First-principles data

At the r²SCAN+U level, Tl2CuNiCl6 (space group I4/mmm) shows a mean Bader charge on thallium atoms of 0.80 e, a mean Bader charge on copper atoms of 1.01 e, a mean Bader charge on nickel atoms of 1.19 e and a mean Bader charge on chlorine atoms of -0.63 e.
According to r²SCAN+U+rVV10 shifted to the HSE06 gap, RbMoBr6 (space group C2/c) has a computed onset–gap separation (E_onset − E_gap) of 0.03 eV, an energy at which direct absorption first reaches 10 per micrometre of 1.20 eV, an α_dir(589 nm) of 21 per μm and a η_max of an ideal 0.5 μm thick solar cell (direct transitions only) of 31.3 %.